1. rutile GeO₂, W at the Ge position (W(Ge)), charge +1, spin 1/2, about D2h symmetry, nucleus: Ge with 6 O at 1.85 to 1.92 Å, 2.95 Å from the atom with the most spin, mean of 2 alike: DD-PBE0 on HSE06 geometries (remark: the sign means little, as η is near 1) quadrupole coupling eQVzz/h of ⁷³Ge -19.0 MHz